Simulation summary

Q: What does AM05 give for rhombohedral CdMnSSe (space group R3m, No. 160) (remark: not the ground state; doubtful)?
A: The average DOS within approximately ±0.2 eV of the Fermi level is 0.084 states/eV per atom and the spin polarization P close to the Fermi level is 68.76 %.

Q: What does PW91 give for antiperovskite Sc3InN (space group Pm-3m, No. 221)?
A: The average DOS within approximately ±0.2 eV of the Fermi level is 0.467 states/eV per atom.

Q: What does PBE give for monoclinic MoNiGeSi (space group P21/m, No. 11)?
A: The average DOS within approximately ±0.2 eV of the Fermi level is 0.447 states/eV per atom.

Task: estimate the r2SCAN result for rock-salt ZrN (space group Fm-3m) (+2.4% biaxial strain in the (001) plane).
Answer: average DOS within approximately ±0.2 eV of the Fermi level 0.337 states/eV per atom, average Fermi velocity 9.986 10⁵ m/s, total energy per atom referenced to zero strain 24.55 meV/atom and direction-averaged in-plane stress σ_ip (positive for tension) 12.88 GPa